First-principles data

Task: estimate the DFT (LDA) result for monoclinic Ca₅ZnO₆ in C2/m, no. 12 (remark: doubtful: it includes the strain energy of another functional's geometry).
Answer: enthalpy of formation -2.93 eV per atom

Q: What does DFT-r2SCAN give for LaPdGaAl in R3m?
A: The enthalpy of formation is -0.77 eV per atom.

Task: estimate the vdW-DF2 result for monoclinic CdPbHg₆Se₈ in Pm, no. 6 (remark: doubtful: it includes the strain energy of another functional's geometry).
Answer: enthalpy of formation -0.21 eV per atom

Task: estimate the PET-MAD-S 1.6 (machine-learned potential) result for CdS in P42/mnm.
Answer: enthalpy of formation -0.79 eV per atom
As measured, CdS (α, wurtzite, P63mc) has a formation enthalpy of -34.5 kcal/mol (298 K).

Task: estimate the DFT-r2SCAN result for rhombohedral Y₃WHf₃N₈ in R3̄m, no. 166.
Answer: enthalpy of formation -1.74 eV per atom

Q: What does optPBE-vdW give for tetragonal Pb₃Sn₂SeTe₄ in I4/mmm, no. 139 (remark: doubtful: it includes the strain energy of another functional's geometry)?
A: The enthalpy of formation is -0.40 eV per atom.

Task: estimate the DFT-r2SCAN result for orthorhombic CoRu₅Ni₂Cu₆ in Amm2, no. 38.
Answer: enthalpy of formation 0.20 eV per atom

Q: What does DFT-PBEsol give for orthorhombic V₃Rh₅ in Amm2, no. 38?
A: The enthalpy of formation is -0.38 eV per atom.

Q: What does optB88-vdW give for monoclinic V₄Rh in C2/m, no. 12 (remark: doubtful: it includes the strain energy of another functional's geometry)?
A: The enthalpy of formation is -0.23 eV per atom.

Task: estimate the DFT-PBEsol result for orthorhombic SrCO₃ in Ama2, no. 40.
Answer: enthalpy of formation -2.31 eV per atom
Experimentally, SrCO3 (strontianite, Pnma) has a formation enthalpy of -291.4 kcal/mol, or -2.527 eV/atom.

Q: What does DFT-HSE06 give for tetragonal Ca₂MgInO in P4/mmm, no. 123 (remark: doubtful: it includes the strain energy of another functional's geometry)?
A: The enthalpy of formation is -1.30 eV per atom.

Q: What does vdW-DF2 give for LaYCoIn in Cmc21 (remark: doubtful: it includes the strain energy of another functional's geometry)?
A: The enthalpy of formation is -0.27 eV per atom.

Q: What does MACE-MPA-0 (machine-learned potential) give for tetragonal Mn₂Co in I4₁/amd, no. 141 (remark: not the ground state)?
A: The enthalpy of formation is -0.04 eV per atom.

Task: estimate the DFT-HSE06 result for Sc3CoAg2 in Cmmm (remark: doubtful: it includes the strain energy of another functional's geometry).
Answer: enthalpy of formation -0.20 eV per atom

Task: estimate the r²SCAN+D3(BJ) result for monoclinic Bi₄STe₄Se in Cm, no. 8.
Answer: enthalpy of formation -0.32 eV per atom

Q: What does DFT-r2SCAN give for tetragonal CaRhGa₃ in I4mm, no. 107?
A: The enthalpy of formation is -0.59 eV per atom.

Task: estimate the PET-OMat-S (machine-learned potential) result for orthorhombic Y₇Ni₂TeSe in Imm2, no. 44.
Answer: enthalpy of formation -0.75 eV per atom

Task: estimate the DFT-HSE06 result for rhombohedral BaSrMgPd in R3m, no. 160 (remark: doubtful: it includes the strain energy of another functional's geometry).
Answer: enthalpy of formation -0.41 eV per atom

Q: What does DFT-PBEsol give for Mn3Ir3Co3PbSi2 in Imm2?
A: The enthalpy of formation is -0.19 eV per atom.

Q: What does DFT-PBEsol give for tetragonal ordered Cd₀.₂Zn₀.₈Te in I4̄, no. 82?
A: The enthalpy of formation is -0.39 eV per atom.

Q: What does DFT (LDA) give for monoclinic Sr₄Ni₄Sn₂SiGe₅ in Cm, no. 8 (remark: doubtful: it includes the strain energy of another functional's geometry)?
A: The enthalpy of formation is -0.56 eV per atom.

Task: estimate the MACE-MPA-0+D3(BJ) (machine-learned potential) result for monoclinic In₂GaTeSe₂ in Cm, no. 8.
Answer: enthalpy of formation -0.44 eV per atom

Q: What does SCAN give for tetragonal GeBi₂Te₄ in I4̄m2, no. 119 (remark: doubtful: it includes the strain energy of another functional's geometry)?
A: The enthalpy of formation is 0.00 eV per atom.
Measurements on GeBi2Te4 (R-3m) find a formation enthalpy of -114 kJ/mol.

Q: What does DFT-r2SCAN give for rhombohedral BaSr₂Ru₃O₉ in R3m, no. 160?
A: The enthalpy of formation is -2.02 eV per atom.